Simulation summary

When a (010)-oriented orthorhombic FeTe2 surface (9.2-Å-thick slab) is calculated with PBE (remark: doubtful), the density of states within about 0.2 eV of the Fermi energy is 0.823 states/eV per atom.
When the (11-20) surface plane of TiMoC (titanium molybdenum carbide) (P3m1, trigonal) (7.5-Å-thick slab) is calculated with LDA, the density of states within about 0.2 eV of the Fermi energy is 0.788 states/eV per atom.
When a (100)-oriented Cd5S4Se surface (Imm2, orthorhombic) (8.3-Å-thick slab) is calculated with PET-MAD-S 1.6 (machine-learned potential), the E_surf is 0.42 J/m^2.
We ran PBEsol on the (110) surface of pyrite-type NiS2 (Pa-3) (5.9 Å film) and found that its mean nearest-neighbor separation is 2.110 Å, its film thickness t from the outermost nuclear positions is 5.625 Å and its shortest interatomic contact is 2.058 Å.
When the (0001) surface of SrCd2P2 (P-3m1) (22.0 Å film) is calculated with PW91, the E_vac − E_VBM is 4.19 eV.
We ran vdW-DF2 on ZnGeN2 (R3m) (remark: doubtful: it includes the strain energy of another functional's geometry) and found that its E_form is -0.07 eV per atom.
When a (100)-oriented α-cristobalite SiO2 surface (P41212, tetragonal) (5.0-Å-thick slab) is calculated with PBE+D3(BJ), the conduction band minimum below the vacuum level is 2.77 eV. As measured, SiO2 (amorphous) has an electron affinity of 0.9 eV (298 K).
We ran LDA on a neutral Se-on-S antisite defect (SeS) (site 2 of 3) in TaMoS3Se (P3m1, trigonal) (24-atom simulation cell) (remark: doubtful) and found that its density of states within about 0.4 eV of the Fermi energy is 0.353 states/eV per atom.
When the (100) surface plane of Sr2Ca2Bi2O (strontium calcium bismuth oxide) (Imm2, orthorhombic) (4.8-Å-thick slab) is calculated with PBE+D3, the E_vac − E_VBM is 1.97 eV.
When Sn substituting for Cr in CrBO3 (R-3c) (1 in 8) is calculated with PBE+U, the total magnetic moment per cell is 22 Bohr magnetons and the largest single-site spin moment (m_max) is 3.189 Bohr magnetons.
When a (110)-oriented cubic GaP surface (7.7-Å-thick slab) is calculated with HSE06@PBE, the calculated bandgap energy is 1.88 eV. Experiment gives bulk GaP (F-43m) a band gap of 2.2 eV.
We ran PBE on LiH (lithium hydride) (Fm-3m, cubic) and found that its calculated smallest direct gap is 2.999 eV.
We ran PBE0@PBE on a (100)-oriented matlockite-type YOCl surface (3.9-Å-thick slab) and found that its conduction band minimum below the vacuum level is 1.53 eV.
When a (11-20)-oriented In2PSb surface (P3m1, trigonal) (8.9-Å-thick slab) is calculated with r2SCAN+rVV10, the conduction band minimum below the vacuum level is 3.86 eV.
When a (110)-oriented intermetallic WMo6 surface (C2/m, monoclinic) (4.3-Å-thick slab) is calculated with PBE, the E_vac − E_F is 4.26 eV.
When InGa3AlP5 (indium gallium aluminum phosphide) (R3m, rhombohedral) is calculated with HSE06, the calculated smallest direct gap is 2.049 eV.
We ran PBE on a (110)-oriented cubic CdSe surface (F-43m, cubic) (13.2-Å-thick slab) and found that its E_surf is 0.27 J/m^2.
We ran rigid-ion Morse (force field) on a (001)-oriented B1 MgO surface (10.4-Å-thick slab) and found that its E_surf is 1.11 J/m^2. In experiments on it, the surface energy is 1.2 J/m² ((001) face, extrapolated to 0 K, cleavage or contact angle).
When an atomically thin sheet of WMoTe4 (tungsten molybdenum telluride) is calculated with PBEsol, the E_vac − E_F is 4.47 eV.
When a (100)-oriented Al3PAs2 surface (I-4m2, tetragonal) (10.0-Å-thick slab) is calculated with PBE, the conduction band minimum below the vacuum level is 4.56 eV.
We ran optB86b-vdW on a (11-20)-oriented PbCdSSe surface (R3m, rhombohedral) (8.2-Å-thick slab) and found that its E_vac − E_VBM is 5.02 eV.
When a neutral Cd interstitial (Cd_i) in CdSn2Te3 (cadmium tin telluride) (P-3m1, trigonal) (supercell size: 24 atoms, reference: pure elements) is calculated with PBE (remark: doubtful), the E_form is 1.12 eV.
We ran PBE+D3(BJ) on a (010)-oriented GaAlB2N4 surface (Cm, monoclinic) (5.7-Å-thick slab) and found that its calculated bandgap energy is 2.54 eV.
We ran r²SCAN on Zr2NbCN2 (Imm2, orthorhombic) and found that its E_form is -1.50 eV per atom.